Crystal & Symmetry & Theory & Remark & Result \\
\hline
LiCr2NbVO8 & Cc & r²SCAN+U & - & B0 112 GPa \\
CuO & Cccm, orthorhombic & hybrid DFT (HSE06) & - & average altermagnetic spin splitting (HSE06) 0.198 eV \\
Sc2Te3 & R-3, rhombohedral & r²SCAN+rVV10 & - & ΔHf -1.44 eV atom⁻¹ \\
TiScCu2S4 & P3m1, trigonal & DFT (r2SCAN) & - & ΔHf -1.27 eV atom⁻¹ \\
Sc2Si2N4Se & Amm2, orthorhombic & r²SCAN+rVV10 & - & volume 13.5 Å^3/atom \\
YCa2P & Ibam, orthorhombic & DFT (r2SCAN) & - & computed electronic band gap 0.00 eV \\
Ba4CoFeN4 & P4/mmm & DFT (r2SCAN) & the magnetic order is undecided & maximum local magnetic moment 2.01 μ_B; volume magnetization μ0M 0.26 T; modulus of the electron spin polarization P(EF) 55 %; energy change from FM to the most stable non-FM ordering 1 meV per magnetic atom \\
ZrB3 & P-62m, hexagonal & DFT (r2SCAN) & - & volume 9.3 Å^3/atom \\